DFT results

| Compound | Symmetry | Case | Functional | Calculated Eg [eV] |
|---|---|---|---|---|
| tetragonal La2O2Te | I4/mmm, No. 139 | under uniaxial strain of +0.75% in the [110] direction | PBEsol | 2.01 |
| monoclinic Cd5S4Se | Cm, No. 8 | under uniaxial strain of +4.5% in the [010] direction | TASK | 2.28 |